Al3As3In2P2 in #160
functional: MACE-MPA-0+D3(BJ) (machine-learned potential)
remark: without LO-TO splitting
highest optical phonon frequency at Γ: 421 cm⁻¹